DFT results

## zinc-blende ZnTe, Sb atom occupying a Zn lattice site (Sb_{Zn})
HSE06 hybrid DFT results
d_min(Sb–Zn), q = -1: 2.61 angstrom
Sb dopant offset from the lattice site at q = -1: 1.02 angstrom
d_min(Sb–Zn), q = -2: 2.61 angstrom
Sb dopant offset from the lattice site at q = -2: 1.50 angstrom

## zinc-blende ZnSe (space group F-43m), Sb on Se's site
r2SCAN meta-GGA results
remark: this charge state isn't settled
d_min(Sb–Zn), q = +1: 2.58 angstrom
Sb dopant offset from the lattice site at q = +1: 0.03 angstrom